DFT results

Compound; System; Method; Remark; Result
clean W(110) vs. a-Si3N4 bearing 4.3 NH2/nm² and 4.3 NH/nm²; "initial uptake of MoCl5 after the inhibitor iodoethane (100 Pa; a full layer wherever it stays), precursor at 10 Pa"; transition-state theory on rev-vdW-DF2//r2SCAN+rVV10 (no better than guessing on published processes); "this method missed its lab check on sticking probabilities; first steps on ideal surfaces, not a film's selectivity; one patch of a glass that a learned potential made; the limits are for a further step that takes 1 s or no time; the slab has a lower form; this approach missed its lab check on selectivity; uptake on Si3N4 may be too high; uptake on W(110) is rough"; "lower limit of log_10[R_uptake(W(110))/R_uptake(Si3N4)] at 400 °C -2.1; lower limit of log_10[R_uptake(W(110))/R_uptake(Si3N4)] at 550 °C -5.2; upper limit of log10 of the uptake rate on W(110) over that on Si3N4 at 400 °C 0.5; upper limit of log10 of the uptake rate on W(110) over that on Si3N4 at 550 °C 1.4"
ionizing collision of an electron with a free InHFCl molecule producing InFCl + H⁺ + 2e; -; CCSD(T)//ωB97X-D3(BJ); not checked against measurements; thermochemical threshold at 0 K 16.51 eV